Re-doped 2H-WSe₂ (P63/mmc, 12.5% of W sites substituted, 2.0×10²¹ cm⁻³) (bulk layered crystal, periodic neutral dopants, undoped r2SCAN+rVV10 lattice, site symmetry mm2, no SOC) was studied in LAK on r2SCAN+rVV10 geometries (remark: not checked against measurements; another form is close in energy, and other methods may prefer it; its carriers are neither clearly free nor bound), where its mean energy of the majority-spin Re d level in the conduction band (above the valence band edge) equals 1.96 eV, its bottom of the majority-spin Re d level in the conduction band (above the valence band edge) equals 1.37 eV, its top of the majority-spin Re d level in the conduction band (above the valence band edge) equals 2.66 eV, its filling of the majority-spin Re d level in the conduction band equals 0.0 % and its share on Re of the majority-spin Re d level in the conduction band equals 32 %.